Calculated properties

Q: What does DLPNO-CCSD(T)/CBS//B3LYP-D4 plus ωB97M-V/SMD solvation give for aqueous-phase OH⁻-induced scission of the silicon–nitrogen bond in SiH(NH$_{2}$)$_{2}$-NHSiH$_{3}$ (a cluster representing hydrogen-rich nitride or polysilazane) (explicit solvation by 3 further H2O, 1 mol dm⁻³ etchant, by an associative mechanism) (remark: this method missed its lab check; ωB97M-V's Si-N barriers are far below those from measured etch rates)?
A: The Gibbs energy of activation at 25 °C taken as the largest increase from the reactants or any preceding minimum is 58.9 kJ/mol and the base-10 logarithm of the per-bond Eyring rate in s⁻¹ at 25 °C and an etchant concentration of 1 mol L⁻¹ is 2.5.

Task: estimate the r2SCAN meta-GGA result for decohesion at a (111) layer of interstitial nitrogen atoms in Si (Fd-3m, no. 227) (N areal density 1.95 nm⁻², i.e. 1 per 4 in-plane primitive cells, uncharged cell, interlayer spacing 2.36 Å at the cut) (remark: not checked against measurements; may depend on the slab's thickness; less certain, as the guest may lift the face's reconstruction).
Answer: segregation energy per N atom from the bulk to the relaxed fracture surface (negative for an embrittler) -1.57 eV, relaxed (W$_{sep}$ − W$_{sep}$,pure)/W$_{sep}$,pure -16.2 % and relaxed W$_{sep}$ (total for the two surfaces) 2.54 J/m^2

Task: estimate the r2SCAN meta-GGA result for Co-site P (PCo) in CaF2-type CoSi$_{2}$ (remark: not checked against measurements).
Answer: defect relaxation volume 6.5 Å3, biaxial strain coefficient of the formation energy, (001) plane, tensile strain positive -64 meV/% and ∂E$_{form}$/∂ε for [100] uniaxial loading with free lateral relaxation, tensile strain positive -20 meV/%

Task: estimate the r2SCAN+rVV10//rev-vdW-DF2 result for the surface reaction NH_ad → H_ad + N_ad on the Al termination of γ-TiAl(110) (remark: the same calculation in rev-vdW-DF2 missed its lab check; the slab's lower magnetic state isn't used).
Answer: reaction barrier measured from the adsorbed reactant 1.03 eV

Task: estimate the B2GP-PLYP-D3(BJ)//ωB97X-D3(BJ) result for the gas-phase ion-pair formation e⁻ + Hmmp → mmp⁺ (rearranged) + H⁻ + e⁻ (parent molecule: 1-methoxy-2-methyl-2-propanol, mmp: 1-methoxy-2-methyl-2-propoxyl radical) (remark: not checked against measurements).
Answer: thermochemical threshold E$_{th}$(0 K) 9.40 eV

Task: estimate the r2SCAN+rVV10 with PBEsol's Born charges and ε∞ result for rutile TiO$_{2}$ with 1 Ti replaced by Ga and 1 interstitial lithium in a supercell of 8 formula units (lowest arrangement found, stress-free, space group P-1, the ideal rutile cell's axes a ≤ b, single domain at 0 K and fixed strain) (remark: this method missed its lab check; a very soft mode makes the permittivity uncertain along one axis; functionals disagree over twofold along one direction; undoped rutile TiO2 comes out much too soft).
Answer: mean static relative permittivity 162, static relative permittivity along the a axis 173, static dielectric constant along b 196 and static k value in the c direction 117

Task: estimate the CCSD(T)//ωB97X-D3(BJ) result for the gas-phase oxidative addition W(CO)5 + HCl → WHCl(CO)5 (remark: the same calculation in ωB97M-V missed its lab check on activation energies; its basis overbinds saddles with such heavy atoms, so the barrier is probably too low).
Answer: enthalpy barrier at 298 K with respect to the free reactants on the singlet potential energy surface -30.1 kJ/mol

Q: What does r2SCAN ΔSCF on HSE06 geometries give for a Ga atom (bonded to 4 N at 1.89 to 2.33 Å and 1 H at 1.94 Å; bonded to the added H; 1.7 Å into the Al0.25Ga0.75N from the interface at the N face (000-1) of GaN) at interstitial H (charge +1; 0.2 Å into the GaN from the interface at the N face (000-1) of GaN) in a stack of fully strained Al$_{0.25}$Ga$_{0.75}$N on (0001) GaN (remark: atoms' shifts narrowly missed their lab check; one small model of the interface; the alloy is an ordered stand-in; includes this model's interface dipole)?
A: The Ga 2p core-level shift relative to the mean binding energy inside defect-free GaN is 1.13 eV.

Q: What does B3LYP-D4/C-PCM give for the combined attack of HF and H$_{3}$O⁺ on a Si(NH$_{2}$)$_{3}$-N(CH$_{3}$)SiH$_{3}$ cluster representing SiCN with Si–N bond rupture in aqueous medium (3 additional explicit water molecules, 1 M preassociated etchant, associative pathway) (remark: this method missed its lab check; probably overstates the barrier, as another protonated group would leave first; a lower path may exist; ωB97M-V's Si-N barriers are far below those from measured etch rates)?
A: The Gibbs free energy increase at 25 °C between the two points that define the ωB97M-V barrier is 39.2 kJ/mol.

Q: What does DFT-LDA give for wurtzite Al$_{0.67}$Sc$_{0.33}$N with 2.08% of the anions replaced by P (σ = 0, single SQS configuration, Al$_{32}$Sc$_{16}$PN$_{47}$) (remark: the same calculation in r2SCAN+rVV10 missed its lab check)?
A: The high-frequency dielectric constant perpendicular to the c axis is 5.49 and the ε∞ (E ∥ c) is 5.84.

Q: What does ωB97M-V//ωB97X-D3(BJ) give for the gas-phase dissociation TeHMe⁺ → TeMe + H⁺ (remark: not checked against measurements)?
A: The D(0 K) is 7.77 eV.

Task: estimate the BEEF-vdW on rev-vdW-DF2 geometries result for an ordered monolayer of the thiol C18H38S (R-SH → RS* + ½ H2, R = octadecyl) on clean TiN(100) surface (remark: not checked against measurements; a small difference, which magnifies errors).
Answer: energy change per molecule added on taking the packing density from 3.20 to 3.74 per nm² (negative if energy is released) -2.6 eV and energy change per molecule added on taking the packing density from 3.74 to 4.48 per nm² (negative if energy is released) -1.6 eV

Task: estimate the detailed balance with unit sticking on r2SCAN+rVV10//rev-vdW-DF2 result for MoH2Cp2 adsorbed on Si-terminated tetragonal MoSi2(112) (remark: the same calculation in rev-vdW-DF2 missed its lab check on binding energies; some starts fell apart, so it may be short-lived).
Answer: log10 k$_{des}$ (s⁻¹) at 200 °C 2.6, log10 k$_{des}$ (s⁻¹) at 300 °C 5.2 and log10 k$_{des}$ (s⁻¹) at 400 °C 6.9

Q: What does r2SCAN ΔSCF on r2SCAN+rVV10 geometries give for a surface N atom (bonded to 3 Ga, and to Hf of the adsorbate; 0.2 Å above the adsorbate-free surface's top heavy atom) beside the adsorbed product of the step Hf(NMe2)4 → Hf(NMe2)3* + NMe2* on clean GaN(10-10) (θ = 1.01 nm⁻²) (remark: its lab check passed, but had no case like this; the product may have lower forms)?
A: The E$_{B}$(N 1s) (adsorbate-free surface E$_{vac}$ = 0, calibrated to one experimental line) is 401.98 eV, the N 1s core-level shift with respect to the substrate line is 0.19 eV, the initial-state contribution to the N 1s core-level shift relative to the substrate peak is 0.37 eV and the N 1s XPS shift due to final-state effects, measured from the substrate's own peak is -0.18 eV.

Task: estimate the r2SCAN-D4//ωB97X-D3(BJ) result for the gas-phase dissociative electron attachment e⁻ + Ga(NCO)2 → Ga(NCO)⁻ + NCO (remark: not checked against measurements).
Answer: thermochemical threshold E$_{th}$(0 K) 1.73 eV

Q: What does transition-state theory on HSE06-D3(BJ)//r2SCAN+rVV10 give for the reaction [C4H12NSi]* + Ru(tmm)(CO)3 → [C4H12NSi]Ru(tmm)(CO)2* + CO (Ru(tmm)(CO)3 = tricarbonyl(trimethylenemethane)ruthenium) at a full inhibitor layer of bis(dimethylamino)dimethylsilane (bound by SiMe2(NMe2)2 + H* → SiC4H12N* + C2H7N; 3.1 per nm²), less one molecule per cell, on amorphous Ta2O5 with 4.7 OH per nm² (1.27 nm² cell, gas at 10 Pa) (remark: not checked against measurements; an unconfirmed saddle; one patch of a glass that a learned potential made; the slab has a lower form; with estimated vibrations)?
A: The log₁₀ of the net reaction rate per surface site (s⁻¹) at 150 °C, side reactions ignored is -19.1, the log₁₀ of the net reaction rate per surface site (s⁻¹) at 250 °C, side reactions ignored is -15.6 and the log₁₀ of the net reaction rate per surface site (s⁻¹) at 350 °C, side reactions ignored is -13.2.